Computed values

[r2SCAN+rVV10] slab model of the tetragonal HfO2 (101) surface (P42/nmc, free-standing, 5 cation layers), indexed with a = 3.6 Å, b = 3.6 Å, c = 5.2 Å, slab cell relaxed in plane, per-area values normalized to the as-cut area, no adsorbates (remark: not checked against measurements): energy of the crystal that it was cut from relative to the bulk monoclinic (P21/c) phase = 127.8 meV per cation
[PBEsol on r2SCAN+rVV10 geometries] free-standing (001) slab of polar orthorhombic (Pca21) Hf0.5Zr0.5O2 with 8 cation layers, polar axis: c, cation order: alternating Hf/Zr planes, H2O uptake per face: 2 per 26 Å² cell, face labels: by as-cut polarization (remark: not checked against measurements): energy of the crystal that it was cut from relative to the bulk monoclinic (P21/c) phase = 55.8 meV per cation
[r2SCAN on r2SCAN+rVV10 geometries] a free-standing (101) film of 4 cation layers cut from polar orthorhombic (Pca21) ZrO2, polar axis c, bare (remark: not checked against measurements): energy of the crystal that it was cut from relative to the bulk monoclinic (P21/c) phase = 50.0 meV per cation, vacuum level at the polarization's positive face minus that at its negative face = -0.99 eV